DFT results

compound & system & method & remark & saddle-point energy with respect to the gaseous reactant [eV] \\
\hline
reaction Rh(acac)(cod)* → Rh(acac)* + cod* on Rh(211) precovered with 5.6 Al per nm² & 1.78 nm² cell, acac: acetylacetonate, cod: 1,5-cyclooctadiene & rev-vdW-DF2 & this method missed its lab check on clean surfaces' barriers & -2.30 \\
decomposition of *HCOOH to *HCO and *OH on CO-modified Mo(110) (CO coverage 10.7 nm⁻²) & 1.12 nm² surface supercell & optB88-vdW//rev-vdW-DF2 & the same calculation in rev-vdW-DF2 missed its lab check on clean surfaces' barriers; the barrier may be too high, as the path starts above the reactants' lowest state; any barrier to entering the layer is left out & 0.14 \\
HCOOH* → HCOO* + H* on Ru(0001) precovered with 9.8 O/nm² & 1.02 nm² surface supercell & RPBE//rev-vdW-DF2 & any barrier to entering the layer is left out & 0.68 \\